DFT results

Formula, Space group, Case, Method, Remark, γ_surf [J m-2]
Ag4CuS2 (silver copper sulfide), "R-3m, No. 166", "(0001) surface, 21.3 Å thick", PET-MAD-S 1.6 (machine-learned potential), -, 0.16
Au-Cu-Ga compound Au3Cu3Ga, "P6_3/m, No. 176", "(0001) surface, 11.2 Å thick", vdW-DF-cx, doubtful: it includes the strain energy of another functional's geometry, 1.46
BaCaSb, P4/nmm, "(001) surface, 17.6 Å film", r2SCAN+SOC, -, 0.28
BaVSn2F8 (barium vanadium tin fluoride), "P-1, No. 2", "(010) surface, 11.0 Å thick", DFT (PBEsol), -, 0.11
Sr2CuGaO3S (100) surface, "P4/nmm, No. 129", 9.6 Å thick, DFT (PBEsol), -, 0.95
CdZn3Se2Te2 (11-20) surface, "P3m1, No. 156", 6.3 Å thick, HISS, doubtful: it includes the strain energy of another functional's geometry, 0.24
Fe-Pt-Cu compound FePtCu2, "I-4m2, No. 119", "(100) surface, 7.4 Å thick", SevenNet-0 (machine-learned potential), -, 1.55
TaNbN2 (tantalum niobium nitride), "P-62m, No. 189", "(10-10) surface, 10.3 Å thick", PET-OMat-S (machine-learned potential), -, 2.68
Co3Si (cobalt silicide), "Cmcm, No. 63", "(010) surface, 3.7 Å thick", PET-OMat-S (machine-learned potential), -, 2.33
Ir-Zn compound Ir3Zn2, "R-3m, No. 166", "(10-11) surface, 9.4 Å thick", HSE06 hybrid DFT, doubtful: it includes the strain energy of another functional's geometry, 2.37
Hf-Rh-In compound Hf4RhIn, "P4/mmm, No. 123", "(110) surface, 9.1 Å thick", DFT (PBEsol), -, 1.87
Mg3PtAu2, P4/mmm, "(101) surface, 6.0 Å film", BEEF-vdW, doubtful: it includes the strain energy of another functional's geometry, 1.10
CuCrS2 (copper chromium sulfide), "R3m, No. 160", "(11-20) surface, 5.2 Å thick", DFT (PBEsol), -, 0.78
Sc2GeTe4 (100) surface, "I-4m2, No. 119", 8.7 Å thick, PET-OMat-S (machine-learned potential), -, 0.22
Ag-Al compound AgAl, "Pmmn, No. 59", "(001) surface, 18.9 Å thick", DFT (PBEsol), -, 1.54
CuInS2 (copper indium sulfide), "R3m, No. 160", "(11-20) surface, 7.8 Å thick", r2SCAN+D4, -, 0.53
Mo-Ru-Al compound MoRu2Al, "P4/mmm, No. 123", "(110) surface, 8.4 Å thick", vdW-DF3-opt1, doubtful: it includes the strain energy of another functional's geometry, 2.74
BaFeTeO6, P312, "(11-20) surface, 10.2 Å film", DFT (PBEsol), -, 1.06
MgCuSb (magnesium copper antimonide), "P6_3mc, No. 186", "(10-10) surface, 7.5 Å thick", MS0, doubtful: it includes the strain energy of another functional's geometry, 0.98
BaGaTaO5, C2/c, "(010) surface, 9.4 Å film", HSE12, doubtful: it includes the strain energy of another functional's geometry, 2.20
HfNi2Te3, C2/m, "(001) surface, 14.2 Å film", DFT-LDA, doubtful: it includes the strain energy of another functional's geometry, 0.61
BaYNO (100) surface, "Pca2_1, No. 29", 10.7 Å thick, mBEEF, doubtful: it includes the strain energy of another functional's geometry, 0.81
Ba2UCuO6 (barium uranium copper oxide), "I4/m, No. 87", "(100) surface, 5.7 Å thick", r2SCAN meta-GGA, -, 0.93
Nb-Pd compound NbPd8, "I4/mmm, No. 139", "(100) surface, 8.2 Å thick", r2SCAN meta-GGA, -, 1.96